Simulation summary

Compound  Case  Theory  Remark  Longest W-Cl bond length in the adsorbate [Å]  Length of the W–O bond in the adsorbed state [Å]
WOCl4 on the Si-terminated tetragonal WSi2(112) surface at an initial Cl coverage of 6.4 atoms/nm²  in-plane cell area 1.24 nm²  rev-vdW-DF2  the surface itself rearranges; the layer has a lower arrangement that the search missed; may include a further rebuilding of the surface  2.36  1.69